| Formula | Space group | Case | Method | Remark | Highest-frequency Γ mode without LO–TO splitting [cm^-1] |
|---|---|---|---|---|---|
| Cu4IrW | F-43m, cubic | - | LDA | without LO-TO splitting | 451 |
| In4NiPd2 | R-3m, rhombohedral | - | SevenNet-l3i5 (machine-learned potential) | without LO-TO splitting | 201 |
| Pt3Pd3Ru2 | C222, orthorhombic | - | PBEsol | without LO-TO splitting | 238 |
| CdBaNH | P6_3mc, hexagonal | - | PET-MAD-S 1.6 (machine-learned potential) | without LO-TO splitting | 1446 |
| Be3Cd5S7Te | Cm, monoclinic | - | MACE-MPA-0 (machine-learned potential) | without LO-TO splitting | 516 |
| Ti3AsO2 | P-3m1, trigonal | - | HSE06 | without LO-TO splitting | 440 |
| Ba6SnSiO2 | P4/mmm | - | PBEsol | without LO-TO splitting | 305 |
| Mo2Cu2O7 | P-1, triclinic | - | r²SCAN | without LO-TO splitting | 935 |
| BiAgSiSe4 | I-4, tetragonal | - | PET-OMAD-S (machine-learned potential) | without LO-TO splitting | 393 |
| Hf4TiC5 | R-3m | - | PET-OMat-S (machine-learned potential) | without LO-TO splitting | 686 |
| ordered Hf0.75Zr0.25O2 | Amm2, orthorhombic | (001) in-plane biaxial strain of +1% | PBEsol | without LO-TO splitting | 659 |
| Co5Zr4Mg | P4/mmm, tetragonal | - | EAM (force field) | without LO-TO splitting | 293 |